Computed values

[r2SCAN+rVV10] amorphous HfO2 surface bearing 6.7 OH groups per nm², H2O adsorbed on a full inhibitor layer of iodoethane (bound by EtI → C2H5* + I*; 1.7 per nm²), 1.19 nm² cell (remark: one patch of a glass that a learned potential made): closest approach of the molecule's O to any surface Hf atom = 2.38 Å, adsorbate net charge from Bader analysis = 0.01 e
[optB88-vdW//r2SCAN+rVV10] bare ruthenium(0001), tris(acetylacetonato)rhodium adsorbed on a full inhibitor layer of aniline (bound by aniline → C6H6N* + ½ H2; 1.9 per nm²), less one molecule per cell,, 1.57 nm² cell (remark: not checked against measurements): non-dissociative adsorption energy (negative if bound) = -1.46 eV
[transition-state theory on optB88-vdW//r2SCAN+rVV10] amorphous SiO2 surface bearing 4.1 OH groups per nm², reaction Mo(MeCp)(CO)2(NO) → Mo(MeCp)(CO)(NO)* + CO (Mo(MeCp)(CO)2(NO) = dicarbonyl(methylcyclopentadienyl)(nitrosyl)molybdenum) at a full inhibitor layer of (dimethylamino)trimethylsilane (bound by SiMe3(NMe2) + H* → SiC3H9* + C2H7N; 2.8 per nm²), 1.45 nm² cell, gas at 10 Pa (remark: not checked against measurements; one patch of a glass that a learned potential made; the slab has a lower form; with estimated vibrations): Arrhenius activation energy at 250 °C, relative to the adsorbed state = 2.36 eV, log10 of the rate constant from the adsorbed state in s⁻¹ at 250 °C = -10.8, log10 of the backward rate constant (s⁻¹) at 250 °C = 9.0, decadic logarithm of the reaction probability per incident molecule at 250 °C = -22.3
[r2SCAN+rVV10] TiN(100) (clean surface), tris(acetylacetonato)rhodium adsorbed, 1.78 nm² cell (remark: crowded by its periodic images; the adsorbed molecule has a nearly broken bond): closest approach of the molecule's Rh to any surface Ti atom = 2.45 Å, closest approach of the molecule's O to any surface Ti atom = 1.94 Å, percentage elongation of the most stretched Rh-O bond of the adsorbate = 117 %, adsorbate net charge from Bader analysis = -1.85 e
[transition-state theory on rev-vdW-DF2//r2SCAN+rVV10] amorphous Si3N4 with 4.3 NH2 and 4.3 NH per nm², bis(cyclopentadienyl)dihydridomolybdenum adsorbed on a full inhibitor layer of acetic acid (bound by AcOH + NH2* → C2H3O2* + NH3; 4.3 per nm²), 1.16 nm² cell, gas at 10 Pa (remark: not checked against measurements; one patch of a glass that a learned potential made; the slab has a lower form; with estimated vibrations): log10 of the equilibrium fractional coverage of the molecular (non-dissociated) precursor state at 250 °C, ignoring its reactions = -6.7
[rev-vdW-DF2//r2SCAN+rVV10] bare copper(111), reaction [C6H6N]* + Ta(NtBu)(NMe2)3 → NMe2* + [C6H6N]Ta(NtBu)(NMe2)2 (Ta(NtBu)(NMe2)3 = (tert-butylimido)tris(dimethylamido)tantalum) at a full inhibitor layer of aniline (bound by aniline → C6H6N* + ½ H2; 5.4 per nm²), 1.48 nm² cell (remark: not checked against measurements; a surface atom is drawn up, over an unknown barrier; an inhibitor lifts off the surface, over an unknown barrier; from a constrained structure, not a true saddle; the products lie above the transition state): apparent barrier (transition state vs. separated reactants) = 1.05 eV
[r2SCAN+rVV10] bare W(110), reaction [C4H9S]* + HfCp2Cl2 → Cl* + [C4H9S]Hf(C5H5)2Cl (HfCp2Cl2 = dichlorobis(cyclopentadienyl)hafnium) at a full inhibitor layer of butanethiol (bound by BuSH → C4H9S* + ½ H2; 6.1 per nm²), less one molecule per cell,, 1.48 nm² cell (remark: not checked against measurements; from a constrained structure, not a true saddle; the reference layer relaxed to a lower form): apparent barrier (transition state vs. separated reactants) = 4.34 eV, barrier height measured from the adsorbed state = 4.97 eV
[r2SCAN+rVV10] hydroxylated hexagonal La2O3(0001), with 10.0 OH per nm², reaction O-H* + HfCp(NMe2)3 → O-Hf(C5H5)(NMe2)2* + HNMe2 (HfCp(NMe2)3 = (cyclopentadienyl)tris(dimethylamido)hafnium), 1.20 nm² cell (remark: the slab has a lower form; the surface has many forms, and lower ones may exist): H–N separation at the saddle point for the bond that forms = 1.37 Å, Hf–O separation at the saddle point for the bond that forms = 2.16 Å, dTS(O–H) of the bond cleaved in the reaction = 1.15 Å, dTS(Hf–N) of the bond cleaved in the reaction = 2.35 Å, lower bound on the imaginary frequency of the transition state = 738 cm⁻¹, zero-point correction to the activation energy measured from the separated reactants = 0.02 eV
[HSE06-D3(BJ)//r2SCAN+rVV10] wurtzite CoO(0001) with 5.7 bridging OH per nm² (a model of cobalt's native oxide), reaction Mo(cht)(CO)3 → C10H7MoO3* + H* (by C-H scission, and then H2O leaves to the gas, taking the surface's OH with it; Mo(cht)(CO)3 = tricarbonyl(cycloheptatriene)molybdenum), 1.40 nm² cell (remark: r2SCAN+rVV10 missed its lab check on barriers; a lower path may exist; includes a rearrangement of the surface; the adsorbed molecule has a nearly broken bond): barrier height measured from the adsorbed state = 1.56 eV
[HSE06-D3(BJ)//r2SCAN+rVV10] a-TiO2 (4.1 OH/nm²) bearing O-MoO2(acac)* formed by O-H* + MoO2(acac)2 → O-MoO2(acac)* + Hacac, H2 adsorbed, 1.46 nm² cell (remark: not checked against measurements; one patch of a glass that a learned potential made; the precursor's own reaction is doubtful): non-dissociative adsorption energy (negative if bound) = -0.15 eV